First-principles data

tetragonal MgCd2Zn2O5 [No. 119] by r²SCAN+rVV10 → strong-absorption edge at α = 10 × 10⁴ cm⁻¹ 2.543 eV, reflectance R at λ = 589 nm 13.15 %, real part of the complex refractive index at 589 nm 2.052, extinction coefficient k at 589 nm 0.370, real part of the complex refractive index at 193 nm 1.912, extinction coefficient k at 193 nm 0.568
K2LiScBr6 [P4/mcc] by M06 → strong-absorption edge at α = 10 × 10⁴ cm⁻¹ 4.652 eV, reflectance R at λ = 589 nm 8.421 %, real part of the complex refractive index at 589 nm 1.818, extinction coefficient k at 589 nm 0.000, real part of the complex refractive index at 193 nm 1.782, extinction coefficient k at 193 nm 0.419
tetragonal Ag2Bi2ZrO4Se2 [No. 139], +1.5% biaxial strain in the (001) plane, other dimensions held by HSE → strong-absorption edge at α = 10 × 10⁴ cm⁻¹ 2.244 eV, reflectance R at λ = 589 nm 33.19 %, real part of the complex refractive index at 589 nm 3.693, real part of the complex refractive index at 193 nm 1.868, extinction coefficient k at 193 nm 1.834
SrCuSF [P4/nmm] by MGGAC → strong-absorption edge at α = 10 × 10⁴ cm⁻¹ 3.582 eV, reflectance R at λ = 589 nm 16.07 %, real part of the complex refractive index at 589 nm 2.338, extinction coefficient k at 589 nm 0.000, real part of the complex refractive index at 193 nm 1.974, extinction coefficient k at 193 nm 0.716
monoclinic PbN3I [No. 11] by r²SCAN → strong-absorption edge at α = 10 × 10⁴ cm⁻¹ 2.923 eV, reflectance R at λ = 589 nm 22.46 %, real part of the complex refractive index at 589 nm 2.802, extinction coefficient k at 589 nm 0.000, real part of the complex refractive index at 193 nm 1.440, extinction coefficient k at 193 nm 1.614
YCsO2 [P63/mmc] by HSE → strong-absorption edge at α = 10 × 10⁴ cm⁻¹ 4.788 eV, reflectance R at λ = 589 nm 8.982 %, real part of the complex refractive index at 589 nm 1.856, extinction coefficient k at 589 nm 0.000, real part of the complex refractive index at 193 nm 2.097, extinction coefficient k at 193 nm 0.431
orthorhombic SnO [No. 29], -1.5% uniaxial strain along [100] by r²SCAN+rVV10 → strong-absorption edge at α = 10 × 10⁴ cm⁻¹ 2.876 eV, reflectance R at λ = 589 nm 23.66 %, real part of the complex refractive index at 589 nm 2.894, extinction coefficient k at 589 nm 0.000, real part of the complex refractive index at 193 nm 1.524, extinction coefficient k at 193 nm 1.250 [lab value: unstrained SnO (P4/nmm): refractive index 2.78 (at 589 nm)]
SiC2N4 [Pn-3m] by evGW@r²SCAN → strong-absorption edge at α = 10 × 10⁴ cm⁻¹ 8.228 eV, reflectance R at λ = 589 nm 3.965 %, real part of the complex refractive index at 589 nm 1.497, extinction coefficient k at 589 nm 0.000, real part of the complex refractive index at 193 nm 1.707, extinction coefficient k at 193 nm 0.000
orthorhombic CuHg2AlTe4 [No. 31], -3% uniaxial strain along [100] by PBEsol0 (remark: doubtful: the k-mesh, or the interpolation on it, may be too coarse) → strong-absorption edge at α = 10 × 10⁴ cm⁻¹ 2.339 eV
orthorhombic SrSnO3 [No. 74], +2% biaxial strain in the (100) plane by r²SCAN → strong-absorption edge at α = 10 × 10⁴ cm⁻¹ 3.678 eV, reflectance R at λ = 589 nm 12.18 %, real part of the complex refractive index at 589 nm 2.072, extinction coefficient k at 589 nm 0.000, real part of the complex refractive index at 193 nm 2.318, extinction coefficient k at 193 nm 0.424
monoclinic Pd2SiS6 [No. 12] by r²SCAN+D3(BJ) → strong-absorption edge at α = 10 × 10⁴ cm⁻¹ 1.316 eV, reflectance R at λ = 589 nm 48.31 %, real part of the complex refractive index at 589 nm 4.527, extinction coefficient k at 589 nm 2.117, real part of the complex refractive index at 193 nm 1.958, extinction coefficient k at 193 nm 0.956
orthorhombic CuCd2GaSe4 [No. 31] by M11 → strong-absorption edge at α = 10 × 10⁴ cm⁻¹ 6.324 eV, reflectance R at λ = 589 nm 12.01 %, real part of the complex refractive index at 589 nm 2.060, real part of the complex refractive index at 193 nm 2.692, extinction coefficient k at 193 nm 0.222
orthorhombic Au2CdSiSe4 [No. 31] by r²SCAN → strong-absorption edge at α = 10 × 10⁴ cm⁻¹ 2.529 eV, reflectance R at λ = 589 nm 28.04 %, real part of the complex refractive index at 589 nm 3.242, real part of the complex refractive index at 193 nm 1.878, extinction coefficient k at 193 nm 1.846
tetragonal Ag2CdSnTe4 [No. 121], +2% uniaxial strain along [001] by MGGAC → strong-absorption edge at α = 10 × 10⁴ cm⁻¹ 1.819 eV, reflectance R at λ = 589 nm 24.81 %, real part of the complex refractive index at 589 nm 2.829, extinction coefficient k at 589 nm 0.624, real part of the complex refractive index at 193 nm 1.684, extinction coefficient k at 193 nm 1.996
NaLi2MoO4 [P-42c] by GGA-PBEsol → strong-absorption edge at α = 10 × 10⁴ cm⁻¹ 4.436 eV, reflectance R at λ = 589 nm 10.16 %, real part of the complex refractive index at 589 nm 1.924, extinction coefficient k at 589 nm 0.131, real part of the complex refractive index at 193 nm 2.185, extinction coefficient k at 193 nm 0.854
orthorhombic YSc3AlN5 [No. 44] by GGA-PBEsol → strong-absorption edge at α = 10 × 10⁴ cm⁻¹ 1.530 eV, reflectance R at λ = 589 nm 32.73 %, real part of the complex refractive index at 589 nm 3.339, extinction coefficient k at 589 nm 1.013, real part of the complex refractive index at 193 nm 2.637, extinction coefficient k at 193 nm 1.517
rhombohedral LiCa2AgCl6 [No. 146] by DFT-LDA → strong-absorption edge at α = 10 × 10⁴ cm⁻¹ 4.813 eV, reflectance R at λ = 589 nm 10.73 %, real part of the complex refractive index at 589 nm 1.974, extinction coefficient k at 589 nm 0.000, real part of the complex refractive index at 193 nm 2.589, extinction coefficient k at 193 nm 0.786
tetragonal Bi4Ti3O12 by TASK → strong-absorption edge at α = 10 × 10⁴ cm⁻¹ 4.212 eV, reflectance R at λ = 589 nm 18.77 %, real part of the complex refractive index at 589 nm 2.529, extinction coefficient k at 589 nm 0.000, real part of the complex refractive index at 193 nm 2.750, extinction coefficient k at 193 nm 1.587 [lab value: Bi4Ti3O12 (phase not stated): refractive index 2.59 (single crystal)]
orthorhombic NaCuIn2Se4 [No. 39] by Hartree-Fock → strong-absorption edge at α = 10 × 10⁴ cm⁻¹ 7.177 eV, reflectance R at λ = 589 nm 10.25 %, real part of the complex refractive index at 589 nm 1.942, extinction coefficient k at 589 nm 0.000, real part of the complex refractive index at 193 nm 2.297, extinction coefficient k at 193 nm 0.000
cubic Bi2Sn2O7 by TASK → strong-absorption edge at α = 10 × 10⁴ cm⁻¹ 4.875 eV, reflectance R at λ = 589 nm 13.76 %, real part of the complex refractive index at 589 nm 2.179, extinction coefficient k at 589 nm 0.000, real part of the complex refractive index at 193 nm 2.756, extinction coefficient k at 193 nm 1.294
CdTiBr6 [R-3] by r²SCAN → strong-absorption edge at α = 10 × 10⁴ cm⁻¹ 1.775 eV, reflectance R at λ = 589 nm 34.20 %, real part of the complex refractive index at 589 nm 2.885, extinction coefficient k at 589 nm 1.563, real part of the complex refractive index at 193 nm 1.274, extinction coefficient k at 193 nm 0.426
Ruddlesden-Popper Sr2SnO4 [No. 139], at 3 GPa by HSE → strong-absorption edge at α = 10 × 10⁴ cm⁻¹ 6.120 eV, reflectance R at λ = 589 nm 8.596 %, real part of the complex refractive index at 589 nm 1.830, extinction coefficient k at 589 nm 0.000, real part of the complex refractive index at 193 nm 2.208, extinction coefficient k at 193 nm 0.209
monoclinic Sr3WS6 [No. 12] by CAM-B3LYP → strong-absorption edge at α = 10 × 10⁴ cm⁻¹ 3.917 eV, reflectance R at λ = 589 nm 19.35 %, real part of the complex refractive index at 589 nm 2.571, extinction coefficient k at 589 nm 0.000, real part of the complex refractive index at 193 nm 1.620, extinction coefficient k at 193 nm 0.128
rhombohedral MgY2HfO6 [No. 146] by r²SCAN → strong-absorption edge at α = 10 × 10⁴ cm⁻¹ 5.728 eV, reflectance R at λ = 589 nm 11.20 %, real part of the complex refractive index at 589 nm 2.006, extinction coefficient k at 589 nm 0.000, real part of the complex refractive index at 193 nm 2.894, extinction coefficient k at 193 nm 0.570
tetragonal CaZrNb2O8 [No. 119], +4.5% shear strain between [110] and [001] by HSE → strong-absorption edge at α = 10 × 10⁴ cm⁻¹ 5.889 eV, reflectance R at λ = 589 nm 10.99 %, real part of the complex refractive index at 589 nm 1.992, extinction coefficient k at 589 nm 0.000, real part of the complex refractive index at 193 nm 2.775, extinction coefficient k at 193 nm 0.493
Mn3WO6 [R-3] by TASK (remark: not the ground state) → strong-absorption edge at α = 10 × 10⁴ cm⁻¹ 1.946 eV, reflectance R at λ = 589 nm 23.75 %, real part of the complex refractive index at 589 nm 2.670, extinction coefficient k at 589 nm 0.733, real part of the complex refractive index at 193 nm 1.653, extinction coefficient k at 193 nm 0.927
rhombohedral CaCdC2O6 [No. 148] by r²SCAN → strong-absorption edge at α = 10 × 10⁴ cm⁻¹ 5.574 eV, reflectance R at λ = 589 nm 7.124 %, real part of the complex refractive index at 589 nm 1.728, extinction coefficient k at 589 nm 0.000, real part of the complex refractive index at 193 nm 2.079, extinction coefficient k at 193 nm 0.290
orthorhombic CS2 [No. 64], at 0.5 GPa by HSE06+D3 → strong-absorption edge at α = 10 × 10⁴ cm⁻¹ 4.180 eV, reflectance R at λ = 589 nm 12.84 %, real part of the complex refractive index at 589 nm 2.117, extinction coefficient k at 589 nm 0.000, real part of the complex refractive index at 193 nm 0.210, extinction coefficient k at 193 nm 0.715
trigonal ZnO [No. 156] by GGA-PBEsol → strong-absorption edge at α = 10 × 10⁴ cm⁻¹ 2.518 eV, reflectance R at λ = 589 nm 13.90 %, real part of the complex refractive index at 589 nm 2.084, extinction coefficient k at 589 nm 0.413, real part of the complex refractive index at 193 nm 2.063, extinction coefficient k at 193 nm 0.620 [lab value: ZnO (hexagonal, P63mc): refractive index 2.004 (293 K)]
Hf2ZrSiO8 [P-42m] by HSE → strong-absorption edge at α = 10 × 10⁴ cm⁻¹ 6.998 eV, reflectance R at λ = 589 nm 11.21 %, real part of the complex refractive index at 589 nm 2.007, extinction coefficient k at 589 nm 0.000, real part of the complex refractive index at 193 nm 2.430
rhombohedral Mg2InSbO6 [No. 146] by sX-LDA → strong-absorption edge at α = 10 × 10⁴ cm⁻¹ 4.759 eV, reflectance R at λ = 589 nm 9.207 %, real part of the complex refractive index at 589 nm 1.871, extinction coefficient k at 589 nm 0.000, real part of the complex refractive index at 193 nm 2.072, extinction coefficient k at 193 nm 0.511
trigonal Zn5HgSe3Te3 [No. 156], at 1 GPa by r²SCAN → strong-absorption edge at α = 10 × 10⁴ cm⁻¹ 2.855 eV, reflectance R at λ = 589 nm 24.98 %, real part of the complex refractive index at 589 nm 2.981, extinction coefficient k at 589 nm 0.215, real part of the complex refractive index at 193 nm 1.954, extinction coefficient k at 193 nm 2.241